First-principles data

Task: estimate the transition-state theory on ωB97M-V//r2SCAN+rVV10 result for the reaction O-H* + PCl3 → O-PCl2* + HCl on amorphous HfO2 with 6.7×10¹⁴ OH/cm² (1.19 nm² slab cell, gas phase at 10 Pa) (remark: r2SCAN+rVV10 missed its lab check on sticking probabilities; one patch of a glass that a learned potential made; other bonds change too; with estimated vibrations).
Answer: log10 k_fwd (k_fwd in s⁻¹, adsorbed reactant) at 250 °C 4.4

Task: estimate the r2SCAN result for an O atom (bonded to 2 Ga and 1 Zn; to 1 In, 1 Ga and 1 Zn without the defect; 3.68 Å from the defect) at interstitial H (charge -1; as a hydroxyl; nearest metals Ga at 2.4 Å, Ga at 2.4 Å, In at 2.6 Å, In at 2.6 Å and Ga at 3.0 Å) in non-crystalline In–Ga–Zn oxide with [In]:[Ga]:[Zn] = 1:3:2 (remark: such values missed their lab check; a learned potential made the glass; it may ionize in a larger cell; metals trap two of the electrons, and in HSE06 such forms are almost never as stable as charge +1; the sign means little, as η is near 1).
Answer: nuclear quadrupole coupling constant C_Q of ¹⁷O -5.65 MHz and quadrupolar asymmetry 0.98

Task: estimate the ωB97X-D3(BJ) result for the addition reaction MoO2Cl2 + BH3 → MoH(O)(BH2O)Cl2 in the gas phase.
Answer: Hirshfeld atomic charge on molybdenum in reactant 1 0.89 e, d(B–H) of the reacting bond in the second reactant 1.20 Å, Mayer bond order of the second reactant's reacting boron–hydrogen bond 0.98 and Hirshfeld charge at the B center of the second reactant 0.18 e

Q: What does r2SCAN-D4//ωB97X-D3(BJ) give for the Te⁺ + CF3 + 2e⁻ product channel in the electron ionization of gas-phase Te(CF3) (remark: not checked against measurements)?
A: The thermodynamic threshold (T = 0 K) is 11.09 eV.

Task: estimate the transition-state theory on optB88-vdW//r2SCAN+rVV10 result for RuO4 adsorbed on amorphous Ta2O5 with 4.7×10¹⁴ OH/cm² (A = 1.27 nm² per cell) (remark: not checked against measurements; one patch of a glass that a learned potential made; the slab has a lower form).
Answer: kB T² d ln k_des/dT for molecular desorption at 250 °C 0.63 eV, log10(k_des/s⁻¹) for molecular desorption at 150 °C 8.2, log10(k_des/s⁻¹) for molecular desorption at 250 °C 9.6, log10(k_des/s⁻¹) for molecular desorption at 350 °C 10.6 and log10(k_des/s⁻¹) for molecular desorption at 450 °C 11.3

Task: estimate the rev-vdW-DF2//r2SCAN+rVV10 result for the reaction SiH3CH3(g) → SiH3* + CH3* (dissociative adsorption) at two neighbouring top atoms (bare Si and bare Si) on otherwise H-covered Si(111) (1.15 nm² cell) (remark: not checked against measurements).
Answer: adsorption energy prior to reaction, negative for binding -0.52 eV and ΔE_rxn from the separated reactants to the product -2.58 eV

Task: estimate the PW6B95-D3(BJ)//ωB97X-D3(BJ) result for the gas-phase reaction Ru(C2H5)Cp(CO)2 + C6H5OH → Ru(OC6H5)(C2H5)(CO)2 + CpH (second reactant: a molecular model of a phenolic hydroxyl; surface modeled: an oxidised carbon mask, or a resist) (remark: not checked against measurements; the new group bends back onto the metal, which a surface may not allow).
Answer: enthalpy change from reactants to products at 298 K 142.2 kJ mol⁻¹

Task: estimate the B2GP-PLYP-D3(BJ)//ωB97X-D3(BJ) result for gas-phase dissociative attachment (e + Ir(PF3)2 → PF3 + Ir(PF3)⁻) (remark: not checked against measurements; a ground state's spin is unsure).
Answer: thermodynamic threshold (T = 0 K) 0.20 eV

Q: What does LAK on r2SCAN geometries give for an O atom (bonded to 2 In and 1 Zn; 3.13 Å from the defect) at an O vacancy (charge +2; the missing O was bonded to 2 In, 1 Ga and 1 Zn; nearest metals In at 2.0 Å, Zn at 2.3 Å, Ga at 2.3 Å, In at 2.7 Å and In at 3.4 Å) in non-crystalline In–Ga–Zn oxide with [In]:[Ga]:[Zn] = 4:2:3 (remark: such values missed their lab check; a learned potential made the glass; the structure isn't a minimum in HSE06)?
A: The nuclear quadrupole coupling constant C_Q of ¹⁷O is 4.98 MHz.

Task: estimate the r2SCAN on r2SCAN+rVV10 geometries result for a C atom (in a molecule with no bond to the surface; bonded to 3 H and C) of intact adsorbed Si(nPr)Cl3 on a-SiO2 with OH coverage of 4.1 nm⁻² (0.69 nm⁻² coverage) (remark: one small patch, and a learned potential made the glass; the surface is metastable, as it has a lower form).
Answer: Bader charge on C in the ground state -0.01 e, Bader charge on C in the core-hole state, including the charge of the hole -1.13 e and ΔN_Bader of the adsorbate (core-hole state minus ground state, overestimates charge transfer) 0.06

Q: What does transition-state theory on r2SCAN+rVV10 give for the reaction Mo(CO)6 → Mo(CO)5* + CO* at a full inhibitor layer of butyl(dimethylamino)dimethylsilane (bound by SiMe2(nBu)(NMe2) → SiC8H20N* + ½ H2; 2.0 per nm²), less one molecule per cell, on clean Mo(110) (1.54 nm² slab cell, gas phase at 10 Pa) (remark: not checked against measurements; with estimated vibrations)?
A: The log10(k_rev/s⁻¹) at 250 °C is 9.1 and the log10 γ (γ = reaction probability per collision) at 250 °C is 0.0.

Q: What does HSE06 give for cubic Li-Rh-Ga compound Li2RhGa (F-43m, #216) (r2SCAN-optimized geometry)?
A: The ρ₀λ product (constant mean free path approximation) is 9.48 ×10⁻¹⁶ Ω m².

Q: What does HISS give for missing O atom near the interface of amorphous ZrO2 with amorphous Al2O3 (mixed Al/Zr coordination (3 Al, 1 Zr), 2.0 Å inside a-Al2O3 from interface 2) (remark: one site in one model; includes a wider rearrangement of the stack; not converged with the cell's size; a lower structure may be missing; the same calculation in HSE06 missed its lab check)?
A: The effective electron correlation energy, U_eff, of the defect in charge state +1 is -1.27 eV.

Q: What does optB88-vdW//rev-vdW-DF2 give for H transfer from EtCp* to the Ru(10-11) surface to form cyclo[C(CHCH3)CHCHCHCH]* and H* (remark: the same calculation in rev-vdW-DF2 missed its lab check)?
A: The transition-state energy relative to the adsorbed reactant is 0.07 eV.

Q: What does ωB97M-V with measured sublimation enthalpies give for the reaction Rh(acac)3(g) + 24 O3(g) → Rh(s) + 15 CO2(g) + 21/2 H2(g) + 24 O2(g) (acac: acetylacetonate) (remark: this method missed its lab check)?
A: The ΔH_298K for the reaction is -94.03 eV.

Task: estimate the r2SCAN result for an In atom (bonded to 6 O; 2.59 Å from the defect) at interstitial H (charge +1; as a hydroxyl; nearest metals In at 2.3 Å, Zn at 2.5 Å, In at 2.6 Å, In at 2.6 Å and In at 2.9 Å) in amorphous In-Zn oxide (In:Zn = 1:1) (remark: not checked against measurements; a learned potential made the glass; without the cell's charged background, about 0.2 eV higher per unit of positive charge; with the core hole its sign may differ).
Answer: initial-state indium 1s core-electron binding energy minus its mean value in the film without defects 0.41 eV and In 1s binding energy shift without final-state effects, relative to the same atom in the absence of the defect 0.21 eV

Q: What does HSE06 on r2SCAN geometries give for substitutional S on the As site at a perfect screw dislocation in cubic gallium monoarsenide (F-43m, #216) (Burgers vector 1/2⟨110⟩, line along ⟨110⟩, core structure: glide set, reconstructed with a double period, one defect per 16.0 Å of line) (remark: the same calculation in r2SCAN missed its lab check in Si)?
A: The segregation energy from the bulk (charge state +1) to the dislocation core (charge state -1), Fermi level at mid-gap, sign chosen so that positive means attraction is 0.63 eV and the dislocation binding energy of the defect with charge +1, positive if attractive is 0.57 eV.

Q: What does ωB97X-D3(BJ) give for gaseous Mo(O)EtCl⁻ (doublet, rearranged, anion of: chloro(ethyl)oxomolybdenum)?
A: The Hirshfeld charge of the molybdenum atom is 0.48 e, the Hirshfeld charge of the oxygen atom is -0.44 e, the Hirshfeld charge of the chlorine atom is -0.41 e, the Hirshfeld spin density on Mo is 0.87, the Hirshfeld spin density on O is 0.01 and the Hirshfeld spin density on Cl is 0.08.

Q: What does HSE06 give for Sn on Ga's site in free-standing monolayer GaTe (remark: such sites, shapes and spins missed their lab check)?
A: The total magnetic moment (spin only) in charge state -1 is 0.0 Bohr magnetons, the Sn–Ga bond length to the nearest neighbor (q = -1) is 2.73 Å and the net Bader charge of Sn in the -1 charge state is 0.55 e.

Q: What does r2SCAN+rVV10//rev-vdW-DF2 give for the decomposition SiCl2CH2CHCH2* → SiClCH2CHCH2* + Cl* over Si-terminated PtSi(011), indexed with b < a < c (remark: the same calculation in rev-vdW-DF2 missed its lab check)?
A: The transition-state energy relative to the adsorbed reactant is 0.08 eV.

Q: What does PBE0-D3(BJ)/SMD//B3LYP-D4 give for the solution-phase reaction H3PO4 + InCl2(NH2)(H2O) → NH3 + P(O)(OH)2(OInCl2(H2O)) with water as the solvent (1 M undissociated species in pure water, implicit solvent only) (remark: checked against only a few measurements)?
A: The free energy of reaction ΔGr (T = 25 °C) is 4.7 kJ mol⁻¹.

Task: estimate the harmonic transition-state theory on r2SCAN+rVV10//rev-vdW-DF2 result for the reaction Ta(Cp)* → Ta(cyclo[CCHCHCHCH])* + H* on N-terminated ε-TaN(10-11) (remark: the same calculation in rev-vdW-DF2 missed its lab check on barriers).
Answer: base-10 logarithm of the forward reaction rate constant in s⁻¹ at 200 °C 6.6, base-10 logarithm of the forward reaction rate constant in s⁻¹ at 300 °C 7.7, base-10 logarithm of the forward reaction rate constant in s⁻¹ at 400 °C 8.4 and log10 of the backward rate constant in site⁻¹ s⁻¹ at 300 °C and unit coverages 3.3

Q: What does LC-ωPBE-D3(BJ)/SMD//B3LYP-D4 with no outer waters and a literature proton hydration energy give for the aqueous half-reaction [Cu(C2H3N3)(H2O)5]²⁺ + e⁻ ⇌ [Cu(C2H3N3)(H2O)2]⁺ + 3 H2O (ligand, in any protonation state: 1,2,4-triazole) (remark: the same calculation in ωB97M-V/SMD missed its lab check; the method's mean absolute error on like measurements is 0.44 V)?
A: The E°_red (vs. SHE) is 0.93 V.

Task: estimate the r2SCAN ΔSCF on HSE06 geometries result for a Si atom (bonded to 4 O at 1.58 to 1.75 Å; 2.3 Å from the defect's centre; 2.5 Å into the amorphous SiO2 from the interface) at interstitial H (charge +1; 1.2 Å into the amorphous SiO2 from the interface) in a stack of SiO2 on Si(111) (remark: atoms' shifts narrowly missed their lab check; one small model of the interface; a lower structure may be missing; the frozen core made Si's shifts 12% too large in test molecules; includes this model's interface dipole).
Answer: BE(Si 2p) − mean BE(Si 2p inside defect-free Si) 4.97 eV

Q: What does r2SCAN give for vacancy-assisted diffusion of substitutional indium on zinc sites in zinc monoxide (path: the lowest for long-range travel within one plane, charge -1) (remark: a rival form or path lies close; not checked against measurements)?
A: The volume of migration, defined as +∂Em/∂p is 2.2 Å3, the strain derivative of the migration barrier for biaxial strain in the (001) plane (tensile positive) is 45 meV/%, the minimum strain derivative of the migration barrier over orientations, uniaxial stress along [100] (tensile strain positive) is 8 meV/% and the largest (most positive) strain coefficient of the migration energy among orientations, under uniaxial tension along [100] is 14 meV/%.

Q: What does optB88-vdW//rev-vdW-DF2 give for the reaction chain-C6* → 2 CCC* on Al-terminated θ-CuAl2(001) (chain-C6: a chain of bare carbon atoms) (remark: not checked against measurements; the surface itself rearranges)?
A: The surface reaction energy ΔE, each adsorbate in its own cell is 0.12 eV.

Q: What does r2SCAN give for BaPd2As2 (I4/mmm) (r2SCAN structure)?
A: The ballistic conductance per unit area across the (001) plane is 0.198 ×10¹⁵ S/m², the ballistic conductance per unit area across the (100) plane is 0.436 ×10¹⁵ S/m², the ballistic conductance per unit area across the (110) plane is 0.476 ×10¹⁵ S/m², the ballistic conductance per unit area across the (101) plane is 0.434 ×10¹⁵ S/m² and the ballistic conductance per unit area across the (111) plane is 0.474 ×10¹⁵ S/m².

Task: estimate the B2GP-PLYP-D3(BJ)//ωB97X-D3(BJ) result for the gas-phase dissociative ionization e⁻ + InBr3(OMe2) → InBr2(OMe2)⁺ + Br + 2 e⁻ (remark: not checked against measurements).
Answer: thermodynamic threshold (T = 0 K) 10.15 eV

Q: What does r2SCAN give for the H_i defect in corundum (aluminum(III) oxide) (in the lowest-lying minimum on its diffusion path) (remark: not checked against measurements)?
A: The min eig(Pij), elastic dipole tensor, q = +1, EF − E_VBM = 0 (positive for expansion) is -0.7 eV, the intermediate principal double-force moment of the defect (elastic dipole, positive = expansive), charge +1, Fermi level at the top of the valence band is 3.6 eV and the maximum eigenvalue of the elastic dipole tensor Pij for q = +1 and EF = E_VBM (positive = expansive) is 11.9 eV.

Q: What does optB88-vdW//rev-vdW-DF2 give for cyclo[C(CH3)(SiI2)CHCHCHCH] adsorbed on Sc/Si-terminated ScSi(010) (axes c < a < b) (remark: the same calculation in rev-vdW-DF2 missed its lab check; a pose with a barely broken bond is lower; some starts fell apart, so it may be short-lived)?
A: The formation energy with CH4(g), SiH4(g), HI(g) and H2(g) as reference species is 2.72 eV.

Q: What does HSE06 on r2SCAN geometries give for a Ga atom (neighbours O at 1.82, 1.85, 1.89 and 1.96 Å; nearest metal Zn at 2.87 Å; 1.78 Å from the defect) at an O vacancy (charge +1; the missing O was bonded to 3 Ga; nearest metals Ga at 1.6 Å, Ga at 1.8 Å, Ga at 1.9 Å, Ga at 3.3 Å and Zn at 3.5 Å) in non-crystalline Ga-Zn oxide of metal composition Ga:Zn = 2:1 (remark: not checked against measurements; a learned potential made the glass; it may ionize in a larger cell; this method's Ga and In couplings were 30 to 70% too small in two measured radicals; the isotropic part lacks core polarization; this form is never the stable one in HSE06)?
A: The isotropic component of the ⁶⁹Ga hyperfine coupling tensor is 163 MHz, the ⁶⁹Ga principal hyperfine coupling (smallest in magnitude) is 158 MHz, the ⁶⁹Ga hyperfine principal value (intermediate in magnitude) is 159 MHz and the largest-magnitude principal value of the ⁶⁹Ga hyperfine tensor is 171 MHz.

Q: What does optB88-vdW//rev-vdW-DF2 give for AlHCl2* dissociation to AlHCl* + Cl* at the (0001) surface of cobalt (remark: the same calculation in rev-vdW-DF2 missed its lab check; a bond is so stretched that an adsorbate may be little more than its pieces; the path may not begin at the reactant's pose; the top lies below the separated reactants or products)?
A: The transition-state energy relative to the adsorbed reactant is -0.01 eV.